YSi₃ (space group Pm3̄m) by LDA -> elastic constant C33 149.4 GPa, elastic constant C44 73.44 GPa, Poisson's ratio (Hill average) 0.257, longitudinal speed of sound in a polycrystal 6.322 km/s, transverse speed of sound in a polycrystal 3.618 km/s, elastic Debye temperature 467.2 K
Co₆PdPt₃Ni₄ (space group P1) by r²SCAN -> formation energy -0.07 eV/atom
PdRh₃Ni₄As₂P₂ (space group Pmm2) by HSE06 -> density of states within about 0.4 eV of the Fermi level 0.272 states/eV per atom
BaAg₂As₂ (space group I4/mmm), uniaxial strain ∥ [001]: +0.8% by optB88-vdW -> computed band gap 0.00 eV
Cd₆Si₂NF (space group Fm3̄m) by HLE17 -> density of states within about 0.2 eV of the Fermi level 0.355 states/eV per atom
Nb3Al2 (space group P4/mbm), at 20 GPa by PET-MAD-S 1.6 (machine-learned potential) -> volume 15.3 Å³/atom
FePdNi (space group C2/m) by EAM (force field) (remark: doubtful: it relaxed to a cell whose proportions differ from the given one's by over 8%) -> volume 12.6 Å³/atom
C8H10BrNO (space group P-1) by r²SCAN+D3(BJ)-ATM -> electron effective mass 2.85 m_e
ZnBi₂O₄ (space group C2/m) by HISS (remark: doubtful) -> electron effective mass 0.57 m_e
Ti₃Nb (space group Pmmn) by PET-OMat-S (machine-learned potential) -> volume 17.5 Å³/atom
La₂CoGa₈ (space group P4/mmm), uniaxial strain ∥ [100]: -2% by r²SCAN -> lattice constant c 11.54 Å, density 6.944 g/cm³, mean distance to the nearest neighbour 2.790 Å, shortest distance from La to its first shell of neighbours 3.046 Å, longest distance from La to its first shell of neighbours 3.479 Å, mean transverse strain 0.412 %
Ba₂InTe₄ (space group P2₁/m) by optPBE-vdW -> computed band gap 0.00 eV
Co₂AgCu (space group P4mm) by PBEsol -> density 9.792 g/cm³, mean distance to the nearest neighbour 2.457 Å, lattice constant a 2.636 Å, lattice constant c 7.059 Å, mean distance from the Ag site to its 12 nearest neighbours 2.693 Å
MgSc2Fe (space group P4/mmm) by r²SCAN (remark: doubtful: differences from other cells or methods may come from unequal k-meshes, smearings or other settings) -> elastic constant C44 56.29 GPa
CaSnTe2 (space group P4/mmm) by vdW-DF-cx (remark: doubtful: the differences between the cells may be largely numerical noise or rounding) -> shear modulus (Hill average) 21.31 GPa, Young's modulus (Hill average) 54.18 GPa, elastic constant C11 73.86 GPa, elastic constant C12 41.28 GPa, elastic constant C13 4.82 GPa, elastic constant C33 105.9 GPa
Hf3Zr3PdSb2 (space group P-62m) by PBEsol -> volume 21.0 Å³/atom
ScGaO₃ (space group R3̄) by MACE-MPA-0 (machine-learned potential) (remark: without LO-TO splitting) -> highest zone-center phonon 634 cm-1
Sc₄Al₃Ge (space group Pmm2) by r²SCAN -> computed band gap 0.00 eV
CoCu₂ (space group P3̄m1) by LAK -> magnetic moment 0.61 μB/atom
BaMgBiTaO6 (space group F-43m) by MACE-MPA-0 (machine-learned potential) -> formation energy -2.53 eV/atom
Cr₅B₃ (space group I4/mcm), under +1.12% shear between [001] and [100] by r²SCAN -> mean distance to the nearest neighbour 2.073 Å, shortest distance from Cr to its first shell of neighbours 2.137 Å, longest distance from Cr to its first shell of neighbours 2.263 Å
ZnHfSe3 (space group R-3), at 6 GPa by PET-OMat-S (machine-learned potential) -> volume 21.6 Å³/atom
MoPd5Si4 (space group P4/mmm) by PBEsol -> volume 13.9 Å³/atom
La₂NiCdO₆ (space group R3), R3-type order, 43% pairs of dissimilar atoms by optB86b-vdW+U (remark: doubtful: it includes the strain energy of another functional's geometry) -> energy relative to the R-3 order with 57% unlike pairs 78.84 meV/atom
Sr2Ag2PSb (space group P-6m2), at 2 GPa by PBEsol -> density of states within about 0.2 eV of the Fermi level 0.061 states/eV per atom
dichromium phosphide (Cr₂P) (space group Fm3̄m) by PBEsol -> bulk modulus 165 GPa
Ag₃SnF₇ (space group R3m) by r²SCANh -> computed band gap 2.12 eV
CaV₂S₄ (space group Pnma) by r²SCAN -> spin polarisation near the Fermi level 99.96 %, largest spin moment on one atom 1.971 μB
Sc₂TaFe (space group Imm2) by PBEsol+DMFT -> largest lasting moment of a d shell in the paramagnet 0.199 μB, largest instantaneous moment of a d shell 1.708 μB, mass enhancement of the quasiparticles 1.116
C₉H₅N (space group P1̄), external pressure of 4 GPa by LDA (remark: doubtful) -> electron effective mass 2.07 m_e
ScFeCr2O6 (space group R3) by r²SCAN (remark: not the ground state) -> formation energy -2.55 eV/atom
silver indium telluride (AgInTe₂) (space group Pmn2₁) by r²SCAN -> density 5.777 g/cm³, mean distance to the nearest neighbour 2.764 Å [expt.: AgInTe2 (chalcopyrite, I-42d): density 6.12 g/cm³ (X-ray)]